DFT results

r²SCAN run on WRh6Sn (space group P4/mmm), Ta-on-W substitution, 1 in 4 finished: lattice parameter a = 3.879 Å, unit-cell edge length c = 7.778 Å, ⟨d⟩ from the doped site to its 12 NNs = 2.719 Å, lattice volume change on a per-atom basis = 0.304 %
HSE run on WAlO4 (space group C2/m), Se substituting for O (site 3 of 3), 1 in 24 finished: lattice parameter a = 9.233 Å, cell parameter along the b axis = 5.798 Å, unit-cell edge length c = 4.616 Å, ⟨d⟩ from the doped site to its 3 NNs = 2.265 Å, lattice volume change on a per-atom basis = 4.658 %